Computed values

We ran BEEF-vdW, on RPBE's structures on the (001) face of Pt7InSi2 (platinum indium silicide) (I4/mmm, tetragonal) and found that its CO adsorption energy (BEEF-vdW) is -1.31 eV. When the (10-11) face of AlB2-type NbB2 is calculated with BEEF-vdW, on RPBE's structures, the CO adsorption energy (BEEF-vdW) is -1.18 eV.